First-principles data

Ra2Ti6O11N2 (Cm)
functional: DFT (r2SCAN)
⟨q_Bader⟩(Ra): 1.67 e
⟨q_Bader⟩(Ti): 2.26 e
⟨q_Bader⟩(O): -1.26 e
⟨q_Bader⟩(N): -1.53 e

orthorhombic Mo5 Nb1 (Cmmm, #65)
functional: DFT (r2SCAN)
⟨q_Bader⟩(Nb): 0.68 e
⟨q_Bader⟩(Mo): -0.14 e

orthorhombic Co1 La2 Si3 (Fmmm, #69)
functional: DFT (r2SCAN)
⟨q_Bader⟩(La): 1.49 e
⟨q_Bader⟩(Co): -0.66 e
⟨q_Bader⟩(Si): -0.77 e

ScZnIn2 (Ama2)
functional: DFT (r2SCAN)
⟨q_Bader⟩(Sc): 1.39 e
⟨q_Bader⟩(Zn): -0.39 e
⟨q_Bader⟩(In): -0.50 e

CdPaI2F6 (Cmmm)
functional: r2SCAN+rVV10
⟨q_Bader⟩(Cd): 1.23 e
⟨q_Bader⟩(Pa): 3.28 e
⟨q_Bader⟩(I): -0.14 e
⟨q_Bader⟩(F): -0.70 e

tetragonal Fe1 Ge1 La1 N1 (P4/nmm, #129)
functional: DFT (r2SCAN)
⟨q_Bader⟩(La): 1.77 e
⟨q_Bader⟩(Fe): 0.17 e
⟨q_Bader⟩(Ge): -0.23 e
⟨q_Bader⟩(N): -1.71 e

rhombohedral Al1 As6 Nb3 O24 (R3, #146)
functional: DFT (r2SCAN)
⟨q_Bader⟩(Al): 2.63 e
⟨q_Bader⟩(Nb): 3.01 e
⟨q_Bader⟩(As): 2.94 e
⟨q_Bader⟩(O): -1.22 e

Li4BeCl6 (Cc)
functional: DFT (r2SCAN)
⟨q_Bader⟩(Li): 0.91 e
⟨q_Bader⟩(Be): 1.72 e
⟨q_Bader⟩(Cl): -0.89 e

rhombohedral Cs2 O12 Pu3 Th1 (R-3, #148)
functional: r2SCAN+U
⟨q_Bader⟩(Cs): 0.93 e
⟨q_Bader⟩(Th): 2.80 e
⟨q_Bader⟩(Pu): 2.71 e
⟨q_Bader⟩(O): -1.07 e

orthorhombic Cu1 Ge1 Ir1 S4 (Imma, #74)
functional: DFT (r2SCAN)
⟨q_Bader⟩(Cu): 0.57 e
⟨q_Bader⟩(Ge): 1.35 e
⟨q_Bader⟩(Ir): 0.64 e
⟨q_Bader⟩(S): -0.64 e

tetragonal Ge2 La1 Pt1 Zn1 (P4/nmm, #129)
functional: DFT (r2SCAN)
⟨q_Bader⟩(La): 1.60 e
⟨q_Bader⟩(Pt): -1.30 e
⟨q_Bader⟩(Zn): 0.05 e
⟨q_Bader⟩(Ge): -0.18 e

rhombohedral Hf3 N2 (R-3c, #167)
functional: DFT (r2SCAN)
⟨q_Bader⟩(Hf): 1.30 e
⟨q_Bader⟩(N): -1.96 e

La2GaGe (P21/m)
functional: DFT (r2SCAN)
⟨q_Bader⟩(La): 1.26 e
⟨q_Bader⟩(Ga): -1.06 e
⟨q_Bader⟩(Ge): -1.46 e

monoclinic Na3 Pa2 Te6 Zr1 (C2/m, #12)
functional: r2SCAN+rVV10
⟨q_Bader⟩(Na): 0.85 e
⟨q_Bader⟩(Pa): 1.73 e
⟨q_Bader⟩(Zr): 1.51 e
⟨q_Bader⟩(Te): -1.25 e

tetragonal La4 Sc1 Y4 (I4/mmm, #139)
functional: DFT (r2SCAN)
⟨q_Bader⟩(La): -0.03 e
⟨q_Bader⟩(Y): 0.10 e
⟨q_Bader⟩(Sc): -0.25 e

orthorhombic Br5 Na1 Tl4 (Immm, #71)
functional: r2SCAN+rVV10
⟨q_Bader⟩(Na): 0.88 e
⟨q_Bader⟩(Tl): 0.66 e
⟨q_Bader⟩(Br): -0.71 e